Q: What does r²SCAN+U give for a (001) slab of Na3CoO3 in No. 2 (Na termination above O)?
A: The surface energy γ is 0.74 J/m^2.

Q: What does PBE0 give for the Ti_Zr–Ge_Zr center in monoclinic ZrO2?
A: The binding energy Eb (positive means attraction) for (Ge_Zr–Ti_Zr)• formed from Ge_Zr• + Ti_Zr× is 0.36 eV, the binding energy Eb (positive means attraction) for (Ge_Zr–Ti_Zr)× formed from Ge_Zr× + Ti_Zr× is 0.22 eV, the binding energy Eb (positive means attraction) for (Ge_Zr–Ti_Zr)′′ formed from Ge_Zr′′ + Ti_Zr× is 0.22 eV and the binding energy Eb (positive means attraction) for (Ge_Zr–Ti_Zr)′′′ formed from Ge_Zr′′ + Ti_Zr′ is -0.14 eV.

Task: estimate the DFT-r2SCAN result for a (010) slab of Hf2CuSi4 in No. 63 (Si termination above Hf).
Answer: surface energy γ 1.83 J/m^2

Task: estimate the r²SCAN with HSE06 band edges result for H on Ge's site in zinc-blende GeSi in F-43m (in the growth that favours it most).
Answer: defect formation enthalpy with the Fermi energy at midgap 3.79 eV

Task: estimate the r²SCAN with HSE06 band edges result for the Li_Sr defect in SrAgSF in No. 129 (remark: The perfect crystal gains by a distortion that a defect or a carrier set off in another calculation, so it is probably unstable at 0 K, and these numbers are for the undistorted form).
Answer: transition level ε(0/-) measured from the VBM 0.05 eV and transition level ε(0/-) measured down from the CBM 2.27 eV

Q: What does r²SCAN with HSE06 band edges give for N on O's site in CsTa3O6(SeO3)2 in P-3m1 (site 6i at 0.49 0.51 0.82, in the growth that favours it most) (remark: further charges may be stable)?
A: The defect formation enthalpy with the Fermi energy at midgap is 3.81 eV.

Task: estimate the DFT-HSE06 result for the Sn_Si defect in Si.
Answer: total spin moment for q = 0 0 μB

Task: estimate the PBE0 result for the F_i–S_O center in m-HfO2 (remark: S_O–F_i can rearrange into a lower defect; the host may rearrange around F_i(0); F_i can rearrange into a lower defect).
Answer: binding energy Eb (positive means attraction) for (S_O–F_i)•• formed from S_O•• + F_i× 2.45 eV

Task: estimate the r²SCAN+rVV10 result for a (100) slab of As2Se3 in No. 12 (Se termination above As, from the bulk band edges).
Answer: ionization energy 5.25 eV

Q: What does DFT-r2SCAN give for a (101) slab of Pd5AlSi in No. 123 (Pd termination above Pd and AlSi)?
A: The work function φ is 4.52 eV.

Task: estimate the r²SCAN+rVV10 with HSE06 band edges result for the I_Se defect in InSe3 in No. 1 (1a site, fractional coordinates 0.56, 0.9, 0.86, growth limit where the defect forms most readily).
Answer: defect formation enthalpy with the Fermi energy at midgap 1.73 eV

Task: estimate the r²SCAN with HSE06 band edges result for the N_S defect in sulvanite-type Cu3TaS4 in No. 215 (under the most favorable growth conditions for the defect) (remark: further charges may be stable).
Answer: defect formation enthalpy with the Fermi energy at midgap 2.25 eV